First-principles data

gas-phase reaction SrI2 → SrI + I by PBE0-D3(BJ) -> Sr-I bond distance to the departing ligand in the reactant complex 2.984 Å, total Wiberg-Mayer bond order to the leaving ligand 0.40, relaxed force constant (1/compliance constant) of the scissile bond 95 N/m, Bader fragment charge of the leaving ligand before dissociation -0.80 e, electronic dissociation energy to unrelaxed fragments 374 kJ/mol